Simulation summary

pristine am-InGaZnO4 surface, surface Zn atom (bonded to 3 O, and to N of the adsorbate; 1.5 Å below the adsorbate-free surface's top heavy atom) beside intact adsorbed Ti(NMe2)4, coverage 0.86 per nm² / PBEsol ΔSCF on r2SCAN+rVV10 geometries (remark: its lab check passed, but had no case like this; one small patch, and a learned potential made the glass; at best metastable, as a reacted form is lower) / Zn 2p3/2 core-level shift with respect to the substrate line: -0.08 eV
clean wurtzite ZnO(10-10), surface Zn atom (bonded to 3 O; 0.3 Å below the surface's top heavy atom; one of 8 alike) / r2SCAN ΔSCF on r2SCAN+rVV10 geometries / Zn 2p3/2 core-level shift with respect to the substrate line: 0.82 eV / initial-state term of ΔEB(Zn 2p3/2) relative to the substrate line: 0.80 eV / final-state component of the Zn 2p3/2 CLS (referenced to the substrate line): 0.02 eV